Calculations on a Ti atom (in C4H11O3Ti; bonded to 3 O, and to 2 O of the surface) of the adsorbed product of the step O-Ti(OEt)3* + H2O → O-Ti(OH)(OEt)2* + EtOH (earlier: Ti(OEt)4 monomer binds at O-H and loses OEt as EtOH) on hydroxylated anatase TiO2(001), with 4.7 terminal OH per nm² (coverage 0.78 per nm²) with r2SCAN+rVV10 (remark: the real surface's full reconstruction is left out; the product may have lower forms) yield a length of the shortest titanium–oxygen bond of 1.78 Å, a largest bonded Ti–O distance of 1.98 Å, a shortest Ti(adsorbate)–O(surface) bond length of 1.84 Å, a largest Ti(adsorbate)–O(surface) bond distance of 2.13 Å and a height above the topmost non-hydrogen atom of the adsorbate-free surface of 0.9 Å.